Computed values

[RPBE ΔSCF on r2SCAN+rVV10 geometries] clean (0001) surface of cobalt, surface Co atom (bonded to 9 Co, and to 2 F of the adsorbate; 0.2 Å above the adsorbate-free surface's top heavy atom) beside reacted NF3 (split into N (on Co) and 3 × F (on Co)), at a coverage of 1.19/nm² (remark: its lab check passed, but had no case like this; its calibration, in a metal, may not carry over; other products may be lower; about the mean of a spin-split line): Co 2p3/2 core-electron binding energy (CEBE) from E_F on a scale anchored to one measured line = 778.00 eV
[PBEsol ΔSCF on r2SCAN+rVV10 geometries] clean Si-Co-Si trilayer-terminated CoSi2(111), surface Co atom (bonded to 7 Si, and to C of the adsorbate; 0.5 Å below the adsorbate-free surface's top heavy atom) beside intact adsorbed CH2, at a coverage of 0.91/nm² (remark: its lab check passed, but had no case like this; its calibration, in a metal, may not carry over): Co 2p3/2 core-electron binding energy (CEBE) from E_F on a scale anchored to one measured line = 778.43 eV